Computed values

Calculations on a C interstitial defect (Cᵢ) in hexagonal TaSi₂ [P6₂22, #180] (most stable site, C next to 2 Si and 1 Ta) with r2SCAN meta-GGA yield a Bader charge on C of -2.38 e and a C Bader volume of 12.0 Å^3.
With r2SCAN on r2SCAN+rVV10 geometries, we obtain for a C atom (bonded to 2 F, and to O and Hf of the surface) of intact adsorbed CF2 on hydroxylated monoclinic HfO₂ (-111) facet with 2.3 terminal OH and 2.3 μ-OH groups per nm² (coverage 0.76 per nm²) (remark: at best metastable, as a reacted form is lower; a bond of the surface opens) a Bader charge on C in the ground state of 1.28 e, a final-state Bader charge of C, including the core-hole charge of 0.66 e and a gain in QTAIM electron population of the adsorbate due to the core hole (exaggerates the charge transfer) of 0.85.